With r2SCAN meta-GGA, we obtain for ReSr2LiO6 (space group I4/m) a vibrational free energy F_vib at T = 50 K of 61 meV atom⁻¹, a vibrational free energy F_vib at T = 100 K of 59 meV atom⁻¹, a vibrational free energy F_vib at T = 200 K of 47 meV atom⁻¹, a vibrational free energy F_vib at T = 298 K of 27 meV atom⁻¹, a vibrational free energy F_vib at T = 600 K of -71 meV atom⁻¹ and a vibrational free energy F_vib at T = 1000 K of -256 meV atom⁻¹.
With r2SCAN meta-GGA, we obtain for KN3H8 (space group C2221) a powder SHG coefficient of 0.08 pm/V, a maximum second-order NLO coefficient d for co-polarized fundamental and SH waves of 0.11 pm/V and a Miller's delta of 0.024 pm/V.